{"formula": "dissociation of adsorbed WOF into WF* and O* on Si-terminated t-WSi2(112) (tetragonal)", "xc": "harmonic transition-state theory on rev-vdW-DF2", "remark": "this method missed its lab check on barriers; the surface itself rearranges", "log10 of the backward rate constant in s⁻¹ (300 °C, per site at unit coverages)": 2.7}
{"formula": "CH3NH2(a) → CH2NH2(a) + H(a) on the Al-terminated (100) face of RuAl", "xc": "harmonic transition-state theory on rev-vdW-DF2", "remark": "this method missed its lab check on barriers", "log10 of the backward rate constant in s⁻¹ (300 °C, per site at unit coverages)": 0.6, "log10 of the reaction probability per collision from the gas (300 °C)": -6.7}
{"formula": "breakup of surface-bound Mo(C6H6) into surface-bound Mo and C6H6 fragments on (110)-oriented molybdenum predosed with oxygen to a surface density of 10.7 atoms/nm²", "case": "periodic surface cell of 1.12 square nanometres", "xc": "harmonic transition-state theory on optB88-vdW//rev-vdW-DF2", "remark": "the same calculation in rev-vdW-DF2 missed its lab check on clean surfaces' barriers; the layer rearranges into a higher form than its reference, and a lower one may exist; the layer has a lower arrangement that the search missed; only an estimate, as no saddle converged", "log10 of the backward rate constant in s⁻¹ (300 °C, per site at unit coverages)": 5.0}
{"formula": "RhCl(PF3)2_ads + Al(CH3)2_ads → Al(CH3)2Cl_ads + Rh(PF3)2_ads over Rh(211)", "xc": "harmonic transition-state theory on optB88-vdW//rev-vdW-DF2", "remark": "the same calculation in rev-vdW-DF2 missed its lab check on barriers; the barrier may be far too high, as the path may not begin at the reactant's lowest pose; only an estimate, as no saddle converged", "log10 of the backward rate constant in s⁻¹ (300 °C, per site at unit coverages)": 4.1}
{"formula": "the reaction SiClI3* → SiI3* + Cl* on Si-terminated ZrSi2(021) (axes c < a < b)", "xc": "harmonic transition-state theory on RPBE//rev-vdW-DF2", "remark": "the path may rise further; only an estimate, as no saddle converged", "log10 of the backward rate constant in s⁻¹ (300 °C, per site at unit coverages)": 0.7, "log10 of the reaction probability per collision from the gas (300 °C)": -9.6}
{"formula": "the reaction Ru(C2H5)Cp(CO)* → Ru(C2H5)(Cp)* + CO* on Ru(10-11)", "xc": "harmonic transition-state theory on rev-vdW-DF2", "remark": "this method missed its lab check on barriers; the barrier may be far too high, as the path may not begin at the reactant's lowest pose; the path may not begin at the reactant's pose", "log10 of the backward rate constant in s⁻¹ (300 °C, per site at unit coverages)": 4.0}
{"formula": "surface step SiN(ads) → N(ads) + Si(ads) on NbSi2(10-12) with Si termination", "xc": "harmonic transition-state theory on rev-vdW-DF2", "remark": "this method missed its lab check on barriers; the surface itself rearranges", "log10 of the backward rate constant in s⁻¹ (300 °C, per site at unit coverages)": 7.3}
{"formula": "AlBrI3(a) → AlBrI2(a) + I(a) on the Al-terminated (110) face of Al3Ta", "xc": "harmonic transition-state theory on RPBE//rev-vdW-DF2", "remark": "an earlier saddle may be higher", "log10 of the backward rate constant in s⁻¹ (300 °C, per site at unit coverages)": 3.7}
{"formula": "the reaction Al(CH3)3I* → Al(CH3)3* + I* on Al/Sc-terminated Al3Sc(111)", "xc": "harmonic transition-state theory on optB88-vdW//rev-vdW-DF2", "remark": "the same calculation in rev-vdW-DF2 missed its lab check on barriers", "log10 of the backward rate constant in s⁻¹ (300 °C, per site at unit coverages)": 8.9}
{"formula": "surface reaction N2H4(ads) + F(ads) → NH2NH(ads) + HF(ads) on W(110)", "xc": "harmonic transition-state theory on optB88-vdW//rev-vdW-DF2", "remark": "the same calculation in rev-vdW-DF2 missed its lab check on barriers", "log10 of the backward rate constant in s⁻¹ (300 °C, per site at unit coverages)": 8.5}
{"formula": "the reaction MoF3* → MoF2* + F* on Si-terminated tetragonal MoSi2(112)", "xc": "harmonic transition-state theory on optB88-vdW//rev-vdW-DF2", "remark": "the same calculation in rev-vdW-DF2 missed its lab check on barriers; the surface itself rearranges; further bonds break past the saddle", "log10 of the backward rate constant in s⁻¹ (300 °C, per site at unit coverages)": 7.8}
{"formula": "*Al(C2H5)3F + *IrF5 → *Al(C2H5)2F + *Ir(C2H5)F5 on the mixed Al/Ir-terminated IrAl(110) surface", "xc": "harmonic transition-state theory on r2SCAN+rVV10//rev-vdW-DF2", "remark": "the same calculation in rev-vdW-DF2 missed its lab check on barriers; a lower path, on which other bonds change too, may exist; only an estimate, as no saddle converged; further bonds break past the saddle", "log10 of the backward rate constant in s⁻¹ (300 °C, per site at unit coverages)": -4.4}